{"compound": "Au₆CuAl₂", "space_group": "C2/m, No. 12", "system": "under biaxial strain of +3.6% in the (001) plane, other dimensions fixed", "method": "EAM (force field)", "energy relative to the unstrained cell [meV/atom]": 32.66, "mean in-plane stress, positive in tension [GPa]": 8.110}